DFT results

Crystal & Space group & System & Method & Remark & Result \\
\hline
orthorhombic InAl₂B₂BiSb₄ & Imm2 & under +0.75% shear between [001] and [100] & PBEsol & - & DOS near EF (about ±0.2 eV) 0.129 states/eV per atom; energy difference ΔE with respect to the unstrained lattice 0.173 meV/atom; shear stress 0.296 GPa \\
tetragonal U₂O₂Te & I4/mmm & - & r²SCAN & doubtful & DOS near EF (about ±0.2 eV) 0.437 states/eV per atom; spin polarization near the Fermi level 100 % \\